First-principles data

We ran RPBE on diffusion of Bi along the coincidence interface between Rh(111) and Ti-terminated TiN(111) (16:13 surface unit cells, twist angle 13.9°, in-plane strain in TiN of -0.4% and -0.4%) (remark: the same calculation in r2SCAN missed its lab check; an idealized interface) and found that its activation energy including any defect formation (along [-101]) is 2.75 eV, its activation energy including any defect formation (along [1-21]) is 2.75 eV, its activation energy in the easiest direction minus the bulk's is -0.19 eV and its activation energy in the easiest direction minus the bulk's, plus the segregation energy is -0.63 eV.

When the aqueous oxidation of the Si-Si bond of SiH(SiH3)2-SiH3 (a cluster model of silicon) by HO2⁻ (1 further explicit water, etchant at 1 mol/L, multistep oxidation) is calculated with ωB97M-V/C-PCM//B3LYP-D4 (remark: this method missed its lab check; in ωB97M-V/SMD it lies below a neighboring minimum, so is no barrier from that side; with so few waters the separated reactants lie too high, so the etchant seems too reactive), the Gibbs energy of the first transition state relative to the separated reactants (Si-O forms, 25 °C) is 14.5 kJ/mol.

We ran binary-encounter-Bethe (BEB) theory on G0W0 levels//ωB97X-D3(BJ) on gaseous V(OMe) (name: methoxovanadium) (remark: not checked against measurements) and found that its total electron-impact ionization cross section at 50 eV is 9.62 Å², its total electron-impact ionization cross section at 70 eV is 10.1 Å², its total electron-impact ionization cross section at 100 eV is 9.94 Å², its total electron-impact ionization cross section at 200 eV is 8.15 Å², its total electron-impact ionization cross section at 500 eV is 4.96 Å² and its total electron-impact ionization cross section at 1000 eV is 3.06 Å².

We ran HSE06-D3(BJ)//r²SCAN+rVV10 on the reaction OH* + EtOH → OEt* + H2O (surface group's replacement) on hydroxylated wurtzite ZnO(0001), with 5.6 bridging OH per nm² (1.08 nm² cell) (remark: not checked against measurements; a barrierless path may exist; a higher saddle may lie on the way; a lower path may exist; the polar slab has an unscreened field; the product isn't quite the equation's; the saddle covers only a later part of the step) and found that its activation barrier (from the start of the path) is 0.08 eV, its transition-state energy (relative to the separated reactants) is -1.24 eV and its overall barrier (largest rise from any state to a later one, desorption included) is 1.15 eV.

When the elementary step HCOOH* → CHOH* + O* on the Ir(111) surface precovered by 2.5 Me-amd nm⁻² (1.61 nm² cell, Me-amd: N,N'-dimethylacetamidinate) is calculated with rev-vdW-DF2 (remark: this method missed its lab check on clean surfaces' barriers), the activation barrier from the adsorbed reactant is 0.97 eV and the reverse activation barrier from the separately adsorbed products is 0.56 eV.

We ran r²SCAN+rVV10 on a regular Al-O bond near the interface of Al2O3 on As-terminated In0.5Ga0.5As(001) (1.0 Å into the amorphous Al2O3 from interface 1, the upper As-terminated (001) face of In0.5Ga0.5As against Al2O3, total charge 0, reaction: Al-O + HCl → Al-Cl + H-O) (remark: one path at one site in one model; the bonds that change differ from those named; an end point may not be fully relaxed; the path dips below its start; not checked against measurements) and found that its reaction energy (final less initial state) is -0.71 eV.

When a C–Si defect pair (C_{N}–Si_{B}) in h-BN (at the measured lattice, charge +1, spin 1/2, about Cs symmetry, nucleus: C with 2 B at 1.51 Å and 1 Si at 1.74 Å, part of the defect and with the most spin) is calculated with HSE06, the isotropic ¹³C hyperfine coupling a is 39.9 MHz, the axial ¹³C hyperfine coupling b (A∥ = a + 2b) is 59.6 MHz, the net spin on the atom (in its Voronoi cell) is 0.656 electrons, the net s spin on the atom (in its PAW sphere) is 0.017 electrons and the net p spin on the atom (in its PAW sphere) is 0.332 electrons.

When an O atom (bonded to 1 In and 3 Zn; 3.44 Å from the defect) at interstitial H (charge -1; as H on metal; nearest metals Zn at 1.7 Å, Zn at 1.7 Å, Ga at 2.9 Å, Zn at 3.1 Å and Ga at 3.4 Å) in amorphous 1:3:6 indium-gallium-zinc oxide is calculated with LAK on r²SCAN geometries (remark: such values missed their lab check; a learned potential made the glass; usually not the lowest form at this charge; the sign means little, as η is near 1), the quadrupole coupling C_Q of ¹⁷O is 1.53 MHz.

We ran DD-PBE0 + transition-state theory with r²SCAN prefactors on F on O's site in amorphous In-Ga-Zn oxide (In:Ga:Zn = 2:1:1) (mean over sites) (remark: a learned potential made the glass; not checked against measurements; a lower hop is often missed; one hop doesn't show how mobile it is) and found that its log10 of the lowest-barrier hop's rate per second (charge +1, F moves to another place, at 100 °C) is -11.9, its log10 of the lowest-barrier hop's rate per second (charge +1, F moves to another place, at 250 °C) is -4.6 and its log10 of the lowest-barrier hop's rate per second (charge +1, F moves to another place, at 400 °C) is -0.6.

We ran r²SCAN+rVV10 on a 2-atom Co cluster on Ge(100)-(2×1):H with one H on each dimer atom (lowest-energy isomer located, incl. any surface reaction) (remark: this method missed its lab check; it reacts with the surface, and a lower structure may well be missing) and found that its binding energy per atom against free atoms (positive if bound) is 3.18 eV.

We ran HSE06 on r²SCAN geometries on an O atom (bonded to 3 Ga; 2.94 Å from the defect) at an O vacancy holding two H (charge 0; as two H on metals; the missing O was bonded to 3 Ga; nearest metals Ga at 1.7 Å, Ga at 2.1 Å, Ga at 2.9 Å, Ga at 3.2 Å and Ga at 3.5 Å) in amorphous Ga2O3 (remark: such values missed their lab check; a learned potential made the glass) and found that its quadrupole coupling C_Q of ¹⁷O is 5.34 MHz.

When the reaction O-SiH2(NEt2)* + O3 → O-SiH(NEt2)(OOOH)* (oxidant's insertion; following O-H* + SiH2(NEt2)2 → O-SiH2(NEt2)* + HNEt2; the grafted Si is bonded to one O of the surface) on low-cristobalite SiO2(101) with 4.9 single silanol groups per square nanometre (in-plane supercell area 1.63 nm²) is calculated with transition-state theory on HSE06-D3(BJ)//r²SCAN+rVV10 (remark: not checked against measurements; a lower path may exist; one determinant describes ozone poorly), the log10 of the rate of crossing the barrier in s⁻¹ (from the gas at 1 Torr, per free site, 100 °C) is -0.1, the log10 of the rate of crossing the barrier in s⁻¹ (from the gas at 1 Torr, per free site, 200 °C) is 0.4, the log10 of the rate of crossing the barrier in s⁻¹ (from the gas at 1 Torr, per free site, 300 °C) is 0.7, the log10 of the rate of crossing the barrier in s⁻¹ (from the gas at 1 Torr, per free site, 400 °C) is 1.0, the log10 of the rate constant of crossing the barrier in s⁻¹ (from the adsorbed state, 100 °C) is 9.6 and the log10 of the rate constant of crossing the barrier in s⁻¹ (from the adsorbed state, 200 °C) is 10.4.